Simulation summary

We ran harmonic transition-state theory on RPBE//rev-vdW-DF2 on the reaction SiH3CH3* → SiH2CH3* + H* on Ru/Si-terminated CsCl-type RuSi(110) precovered with 2.1 tmm per nm² (0.97 nm² cell, tmm: trimethylenemethane) (remark: it may split as it lands) and found that its log10 k_fwd (s⁻¹) at 200 °C is 6.9, its log10 k_fwd (s⁻¹) at 300 °C is 8.0 and its log10 k_fwd (s⁻¹) at 400 °C is 8.7.

We ran harmonic transition-state theory on optB88-vdW//rev-vdW-DF2 on N atom transfer from adsorbed HCN to the Al-terminated Ni2Al3(10-11) surface, leaving CH* (remark: the same calculation in rev-vdW-DF2 missed its lab check on barriers) and found that its log10 k_fwd (s⁻¹) at 200 °C is -0.5, its log10 k_fwd (s⁻¹) at 300 °C is 1.9, its log10 k_fwd (s⁻¹) at 400 °C is 3.6, its log10 of the site-normalized backward rate constant in s⁻¹ at unit coverages, 300 °C is -15.7 and its log10 of the fraction of gas-phase collisions with the surface that lead to reaction at 300 °C is 0.0.

When the dissociation of adsorbed SiH3SiH2 into adsorbed SiH3 and SiH2 on Si-terminated Mo3Si(110) with 4.4 preadsorbed Cl atoms per nm² (1.35 nm² cell) is calculated with harmonic transition-state theory on r²SCAN+rVV10//rev-vdW-DF2 (remark: the same calculation in rev-vdW-DF2 missed its lab check on clean surfaces' barriers; the layer rearranges into a higher form than its reference, and a lower one may exist; an adsorbate has partly split; an adsorbed state may be short-lived), the log10 k_fwd (s⁻¹) at 200 °C is 9.4, the log10 k_fwd (s⁻¹) at 300 °C is 10.0 and the log10 k_fwd (s⁻¹) at 400 °C is 10.5.

We ran harmonic transition-state theory on optB88-vdW//rev-vdW-DF2 on the transfer of one hydrogen atom from CH4* to the surface, leaving CH3*, on CoAl(110) (Al/Co-terminated, 4.4 preadsorbed AlCl/nm²) (0.91 nm² cell) (remark: the same calculation in rev-vdW-DF2 missed its lab check on clean surfaces' barriers; the program warned about an electronic state) and found that its log10 k_fwd (s⁻¹) at 200 °C is 4.1, its log10 k_fwd (s⁻¹) at 300 °C is 5.2 and its log10 k_fwd (s⁻¹) at 400 °C is 6.0.

We ran harmonic transition-state theory on optB88-vdW//rev-vdW-DF2 on the reaction SiH3Cl* → SiH2Cl* + H* on Si-terminated tetragonal WSi2(112) precovered with 12.9 O per nm² (1.24 nm² cell) (remark: the same calculation in rev-vdW-DF2 missed its lab check on clean surfaces' barriers; the surface itself rearranges; it may split as it lands; may include a further rebuilding of the surface) and found that its log10 k_fwd (s⁻¹) at 200 °C is -1.2, its log10 k_fwd (s⁻¹) at 300 °C is 1.1 and its log10 k_fwd (s⁻¹) at 400 °C is 2.8.

When the reaction Zr(CH2)(CH3)Cp2* → Zr(CH3)Cp2* + CH2* on Si-terminated ZrSi2(021) (axes c < a < b) is calculated with harmonic transition-state theory on rev-vdW-DF2 (remark: this method missed its lab check on barriers), the log10 k_fwd (s⁻¹) at 200 °C is 6.8, the log10 k_fwd (s⁻¹) at 300 °C is 7.6, the log10 k_fwd (s⁻¹) at 400 °C is 8.2 and the log10 of the site-normalized backward rate constant in s⁻¹ at unit coverages, 300 °C is 8.4.

When the elementary step cyclo[CH(SiI3)CHCHCHCH]* → (Cp)* + SiI3* on Si/Ti-terminated (131) C54-TiSi2 in the a < b < c axis convention is calculated with harmonic transition-state theory on optB88-vdW//rev-vdW-DF2 (remark: the same calculation in rev-vdW-DF2 missed its lab check on barriers; it probably has a faster way to split), the log10 k_fwd (s⁻¹) at 200 °C is 12.2, the log10 k_fwd (s⁻¹) at 300 °C is 12.4, the log10 k_fwd (s⁻¹) at 400 °C is 12.5, the log10 of the site-normalized backward rate constant in s⁻¹ at unit coverages, 300 °C is -9.6 and the log10 of the fraction of gas-phase collisions with the surface that lead to reaction at 300 °C is 0.0.

When CH3CH* dissociation to CH2CH* + H* on the Ti5Si3(0001) surface exposing both Si and Ti is calculated with harmonic transition-state theory on optB88-vdW//rev-vdW-DF2 (remark: the same calculation in rev-vdW-DF2 missed its lab check on barriers; the program warned about an electronic state), the log10 k_fwd (s⁻¹) at 200 °C is 5.5, the log10 k_fwd (s⁻¹) at 300 °C is 6.8, the log10 k_fwd (s⁻¹) at 400 °C is 7.7 and the log10 of the site-normalized backward rate constant in s⁻¹ at unit coverages, 300 °C is -2.5.

When the reaction Mo((CH3)3CN)2(N(CH3)2)2* → Mo((CH3)3CN)(N(CH3)2)2* + (CH3)3CN* on Si-terminated tetragonal MoSi2(112) precovered with 3.6 I per nm² (1.65 nm² cell) is calculated with harmonic transition-state theory on r²SCAN+rVV10//rev-vdW-DF2 (remark: the same calculation in rev-vdW-DF2 missed its lab check on clean surfaces' barriers; the surface itself rearranges; may be too fast, as any rise to the separated fragments isn't counted), the log10 k_fwd (s⁻¹) at 200 °C is -13.4, the log10 k_fwd (s⁻¹) at 300 °C is -8.9, the log10 k_fwd (s⁻¹) at 400 °C is -5.6 and the log10(reaction probability per collision from the gas) at 300 °C, site blocking by the layer ignored is -7.2.

When decomposition of adsorbed RuO(CH2CHCHCH2) to adsorbed RuO and adsorbed CH2CHCHCH2 on the Ru(10-15) surface is calculated with harmonic transition-state theory on RPBE//rev-vdW-DF2 (remark: a bond is so stretched that an adsorbate may be little more than its pieces), the log10 k_fwd (s⁻¹) at 200 °C is 10.4, the log10 k_fwd (s⁻¹) at 300 °C is 10.8 and the log10 k_fwd (s⁻¹) at 400 °C is 11.1.

We ran harmonic transition-state theory on rev-vdW-DF2 on decomposition of adsorbed CHCC(O)CHCHCC to adsorbed CCCHCHCO and adsorbed CHC on the Rh(100) surface (remark: this method missed its lab check on barriers) and found that its log10 k_fwd (s⁻¹) at 200 °C is 5.7, its log10 k_fwd (s⁻¹) at 300 °C is 7.1, its log10 k_fwd (s⁻¹) at 400 °C is 8.0 and its log10 of the site-normalized backward rate constant in s⁻¹ at unit coverages, 300 °C is 0.9.

When H atom transfer from adsorbed CH3NCH2 to the Al-terminated NiAl(100) surface, leaving CH3NCH* is calculated with harmonic transition-state theory on RPBE//rev-vdW-DF2, the log10 k_fwd (s⁻¹) at 200 °C is 8.7, the log10 k_fwd (s⁻¹) at 300 °C is 9.6, the log10 k_fwd (s⁻¹) at 400 °C is 10.3, the log10 of the site-normalized backward rate constant in s⁻¹ at unit coverages, 300 °C is 6.3 and the log10 of the fraction of gas-phase collisions with the surface that lead to reaction at 300 °C is 0.0.

We ran harmonic transition-state theory on r²SCAN+rVV10//rev-vdW-DF2 on the reaction TaHCp2* → TaCp2* + H* on N-terminated ε-TaN(10-11) (remark: the same calculation in rev-vdW-DF2 missed its lab check on barriers; an adsorbate's ring lies on the surface, and has nearly left its metal) and found that its log10 k_fwd (s⁻¹) at 200 °C is 8.4, its log10 k_fwd (s⁻¹) at 300 °C is 9.3 and its log10 k_fwd (s⁻¹) at 400 °C is 9.9.

We ran harmonic transition-state theory on optB88-vdW//rev-vdW-DF2 on the elementary step Al(CH3)2ClI* → Al(CH3)2I* + Cl* on the Al/Cu-terminated η2-CuAl(001) surface, with cell axes ordered b < c < a (remark: the same calculation in rev-vdW-DF2 missed its lab check on barriers) and found that its log10 k_fwd (s⁻¹) at 200 °C is 5.7, its log10 k_fwd (s⁻¹) at 300 °C is 6.9, its log10 k_fwd (s⁻¹) at 400 °C is 7.7 and its log10 of the site-normalized backward rate constant in s⁻¹ at unit coverages, 300 °C is 5.4.

We ran harmonic transition-state theory on rev-vdW-DF2 on decomposition of adsorbed Pt(CH3)2(CO)2 to adsorbed Pt(CH3)2(CO) and adsorbed CO on the Pt(111) surface (remark: this method missed its lab check on barriers) and found that its log10 k_fwd (s⁻¹) at 200 °C is 12.1, its log10 k_fwd (s⁻¹) at 300 °C is 12.3, its log10 k_fwd (s⁻¹) at 400 °C is 12.5, its log10 of the site-normalized backward rate constant in s⁻¹ at unit coverages, 300 °C is 9.2 and its log10 of the fraction of gas-phase collisions with the surface that lead to reaction at 300 °C is 0.0.

We ran harmonic transition-state theory on rev-vdW-DF2 on the reaction SiH2Cl2* → SiH2Cl* + Cl* on Si-terminated IrSi(011) (axes b < a < c) precovered with 4.4 PF3 per nm² (1.57 nm² cell) (remark: this method missed its lab check on clean surfaces' barriers) and found that its log10 k_fwd (s⁻¹) at 200 °C is 1.4, its log10 k_fwd (s⁻¹) at 300 °C is 3.1, its log10 k_fwd (s⁻¹) at 400 °C is 4.2, its log10 of the site-normalized backward rate constant in s⁻¹ at unit coverages, 300 °C is -0.2 and its log10(reaction probability per collision from the gas) at 300 °C, site blocking by the layer ignored is -10.3.

When the reaction Cu(hfac)(cod)* → Cu(cyclo[CCH2CH2CHCHCH2CH2CH])(hfac)* + H* on Al-terminated θ-CuAl2(001) precovered with 1.6 hfac per nm² (1.83 nm² cell, cod: 1,5-cyclooctadiene, hfac: hexafluoroacetylacetonate) is calculated with harmonic transition-state theory on rev-vdW-DF2 (remark: this method missed its lab check on clean surfaces' barriers; the surface itself rearranges; the layer rearranges into a higher form than its reference, and a lower one may exist; an adsorbed state may be short-lived; it may split as it lands; the barrier may be far too high, as the path may not begin at the reactant's lowest pose; may be too fast, as any rise to the separated fragments isn't counted), the log10 k_fwd (s⁻¹) at 200 °C is -3.8, the log10 k_fwd (s⁻¹) at 300 °C is -1.0 and the log10 k_fwd (s⁻¹) at 400 °C is 1.0.

When the reaction Ti(CH3)Cl3* → Ti(CH2)Cl3* + H* on Al-terminated γ-TiAl(110) precovered with 6.6 C2H5 per nm² (1.37 nm² cell) is calculated with harmonic transition-state theory on r²SCAN+rVV10//rev-vdW-DF2 (remark: the same calculation in rev-vdW-DF2 missed its lab check on clean surfaces' barriers; the surface itself rearranges; an adsorbed state may be short-lived; the layer rearranges into a higher form than its reference, and a lower one may exist; may include a further rebuilding of the surface; the slab's lower magnetic state isn't used; may be too fast, as any rise to the separated fragments isn't counted), the log10 k_fwd (s⁻¹) at 200 °C is -17.0, the log10 k_fwd (s⁻¹) at 300 °C is -12.0 and the log10 k_fwd (s⁻¹) at 400 °C is -8.4.

When the splitting of Ni(PF3)2* into Ni(PF3)* and PF3* on the (010) face of NiSi terminated by nickel and silicon (b the shortest axis, c the longest) is calculated with harmonic transition-state theory on rev-vdW-DF2 (remark: this method missed its lab check on barriers), the log10 k_fwd (s⁻¹) at 200 °C is 6.6, the log10 k_fwd (s⁻¹) at 300 °C is 7.7, the log10 k_fwd (s⁻¹) at 400 °C is 8.4 and the log10 of the site-normalized backward rate constant in s⁻¹ at unit coverages, 300 °C is 2.2.

We ran harmonic transition-state theory on optB88-vdW//rev-vdW-DF2 on the reaction Ir(hfac)(CO)2* + O* → Ir(CO)2* + CF3C(O)2CHC(CF3)O* on Ir(100) (hfac: hexafluoroacetylacetonate) (remark: the same calculation in rev-vdW-DF2 missed its lab check on barriers; only an estimate, as no saddle converged) and found that its log10 of the forward rate constant in site⁻¹ s⁻¹ at 200 °C and unit coverages is -4.0, its log10 of the forward rate constant in site⁻¹ s⁻¹ at 300 °C and unit coverages is -1.1, its log10 of the forward rate constant in site⁻¹ s⁻¹ at 400 °C and unit coverages is 1.0 and its log10 of the site-normalized backward rate constant in s⁻¹ at unit coverages, 300 °C is -1.0.

We ran harmonic transition-state theory on optB88-vdW//rev-vdW-DF2 on dissociation of adsorbed CH3CH into adsorbed CH3 and CH on the Al-terminated (110) surface of D0₂₃ ZrAl3 (remark: the same calculation in rev-vdW-DF2 missed its lab check on barriers) and found that its log10 k_fwd (s⁻¹) at 200 °C is -5.5, its log10 k_fwd (s⁻¹) at 300 °C is -2.3, its log10 k_fwd (s⁻¹) at 400 °C is 0.1 and its log10 of the site-normalized backward rate constant in s⁻¹ at unit coverages, 300 °C is -2.8.

We ran harmonic transition-state theory on rev-vdW-DF2 on the reaction Mo(CH2CHCH2)Cp(CO)2* → Mo(CH2CHCH2)Cp(CO)* + CO* on Mo(321) precovered with 10.8 O per nm² (1.67 nm² cell) (remark: this method missed its lab check on clean surfaces' barriers; an adsorbed state may be short-lived; it may split as it lands; the barrier may be far too high, as the path may not begin at the reactant's lowest pose; the saddle has no imaginary mode on a rigid slab; may be too fast, as any rise to the separated fragments isn't counted) and found that its log10 k_fwd (s⁻¹) at 200 °C is -2.9, its log10 k_fwd (s⁻¹) at 300 °C is -0.7 and its log10 k_fwd (s⁻¹) at 400 °C is 0.9.

When the dissociation step Mo(NH3)P(PF3)(ad) → Mo(NH3)P(ad) + PF3(ad) on β-Mo2N(001) with mixed Mo/N termination is calculated with harmonic transition-state theory on r²SCAN+rVV10//rev-vdW-DF2 (remark: the same calculation in rev-vdW-DF2 missed its lab check on barriers; only an estimate, as no saddle converged; further bonds break past the saddle), the log10 k_fwd (s⁻¹) at 200 °C is 10.7, the log10 k_fwd (s⁻¹) at 300 °C is 11.0, the log10 k_fwd (s⁻¹) at 400 °C is 11.3 and the log10 of the site-normalized backward rate constant in s⁻¹ at unit coverages, 300 °C is 12.8.

We ran harmonic transition-state theory on optB88-vdW//rev-vdW-DF2 on SiCl2F2* dissociation to SiClF2* + Cl* on the CoSi2(110) surface exposing both Co and Si (remark: the same calculation in rev-vdW-DF2 missed its lab check on barriers) and found that its log10 k_fwd (s⁻¹) at 200 °C is 5.5, its log10 k_fwd (s⁻¹) at 300 °C is 6.6, its log10 k_fwd (s⁻¹) at 400 °C is 7.4, its log10 of the site-normalized backward rate constant in s⁻¹ at unit coverages, 300 °C is 0.4 and its log10 of the fraction of gas-phase collisions with the surface that lead to reaction at 300 °C is -5.9.